Computed values

| crystal | space group | system | method | remark | result |
|---|---|---|---|---|---|
| GaIn3O6 | R3 | - | PBEsol | without LO-TO splitting | top optical phonon 608 cm⁻¹ |
| tetragonal SrAgSeCl | P4/nmm, No. 129 | - | PBE | without LO-TO splitting | top optical phonon 241 cm⁻¹ |
| ScTaN2 | P63/mmc | - | PBE | - | volume 10.8 Å³ per atom |
| tetragonal Pt5TlSi | P4/mmm, No. 123 | +2.25% biaxial strain in the (001) plane, other dimensions held | PBEsol | - | mean distance to the nearest neighbour 2.589 Å; shortest distance from Si to its first shell of neighbours 2.480 Å; longest distance from Si to its first shell of neighbours 2.480 Å |
| orthorhombic Ba3ZrTi2O9 | Pmm2, No. 25 | at 6 GPa | r²SCAN | - | lattice constant a 4.036 Å; lattice constant b 11.99 Å; lattice constant c 4.081 Å; density 6.245 g/cm³; mean distance to the nearest neighbour 2.114 Å; shortest distance from Ba to its first shell of neighbours 2.780 Å |
| orthorhombic MgZnSnO4 | Imma, No. 74 | +2.4% biaxial strain in the (001) plane | PBEsol | - | longest distance from Zn to its first shell of neighbours 2.127 Å; strain normal to the (001) plane -3.536 % |
| monoclinic MoTiCN | Pm, No. 6 | on the lattice of CrTiCN | PBEsol | - | density of states within about 0.4 eV of the Fermi level 0.321 states/eV per atom |
| YAu2 | I4/mmm | on the lattice of ScAu2 | PBEsol | - | density of states within about 0.2 eV of the Fermi level 0.332 states/eV per atom; mean Fermi velocity 6.829 10⁵ m/s |